First-principles data

When the reaction O-H* + O-ZnMe* → (O)2Zn* + CH4 (later ligand exchange; following O-H* + ZnMe2 → O-ZnMe* + CH4; the grafted Zn is bonded to one O and one OH of the surface) on hydroxylated wurtzite-phase ZnO(0001) surface, with 5.6 bridging OH per nm² (1.08 nm² supercell) is calculated with r2SCAN+rVV10 (remark: the polar slab has an unscreened field), the H-C distance at the transition state (a bond that the reaction forms) is 1.31 Å, the Zn-O distance at the transition state (a bond that the reaction forms) is 2.40 Å, the O-H distance at the transition state (a bond that the reaction breaks) is 1.37 Å, the Zn-C distance at the transition state (a bond that the reaction breaks) is 2.19 Å and the lower bound on the transition state's imaginary frequency is 1079 cm-1.

We ran r2SCAN+rVV10 on the reaction O-Mn(C5H5)* + H2O → O-Mn(OH)* + CpH (co-reactant's ligand exchange; following O-H* + MnCp2 → O-Mn(C5H5)* + CpH; the grafted Mn is bonded to one O and one OH of the surface) on silanol-terminated SiO2(101) in the α-cristobalite structure, αOH = 4.9 OH/nm² (single silanols only) (1.63 nm² surface cell) (remark: the reference surface isn't in its lowest form; the reference surface relaxed to a lower form) and found that its H-C distance at the transition state (a bond that the reaction forms) is 1.34 Å, its Mn-O distance at the transition state (a bond that the reaction forms) is 2.05 Å, its O-H distance at the transition state (a bond that the reaction breaks) is 1.33 Å, its Mn-C distance at the transition state (a bond that the reaction breaks, shortest of 5) is 2.38 Å, its Mn-C distance at the transition state (a bond that the reaction breaks, longest of 5) is 3.08 Å and its lower bound on the transition state's imaginary frequency is 939 cm-1.